First-principles data

Compound & Space group & Case & Theory & Remark & ΔE$_{f}$ [eV/atom] & measured \\
\hline
α-PbO2-type GeO$_{2}$ & - & - & revPBE+D3 & - & -1.5 & GeO2 (quartz type, P3121): formation enthalpy = -131.7 kcal/mol \\
AgHg$_{2}$GaS$_{4}$ & #31 & - & SCAN & - & -0.4 & - \\
β-Sn$_{3}$N$_{4}$ & - & - & DFT (r2SCAN) & doubtful: it includes the strain energy of another functional's geometry & 0.2 & - \\
Cr$_{2}$MoN$_{3}$ & #189 & P-62m order with 42% unlike pairs & SevenNet-l3i5 (machine-learned potential) & - & -0.5 & - \\
CuAu-type NaBi & - & - & PET-OMat-S (machine-learned potential) & - & -0.3 & formation enthalpy = -0.338 eV/atom (298 K) \\
WVO$_{4}$ & #187 & - & vdW-DF-C09 & - & -2.3 & - \\
MoReSn$_{2}$S$_{8}$ & #156 & - & PBE+D3(BJ) & - & -0.4 & - \\
Hf3SnO8 & Amm2 & - & DFT (PBE) & - & -3.0 & - \\